α-tellurium(IV) oxide in P4₁2₁2, Mn(Te) by r2SCAN => nearest-neighbour distance d_NN of Mn (neighbour: O), charge -1 1.85 Å, off-center distance of the Mn dopant, charge state -1 0.49 Å, nearest-neighbour distance d_NN of Mn (neighbour: O), charge -2 2.01 Å, off-center distance of the Mn dopant, charge state -2 0.18 Å
HfZrO4 in Cmmm, interstitial Mn by DD-RSH-CAM => nearest-neighbour distance d_NN of Mn (neighbour: O), charge +5 1.82 Å, nearest-neighbour distance d_NN of Mn (neighbour: O), charge +4 1.82 Å, nearest-neighbour distance d_NN of Mn (neighbour: O), charge +3 1.82 Å, nearest-neighbour distance d_NN of Mn (neighbour: O), charge +2 1.97 Å, nearest-neighbour distance d_NN of Mn (neighbour: O), charge +1 1.98 Å, nearest-neighbour distance d_NN of Mn (neighbour: O), charge 0 1.98 Å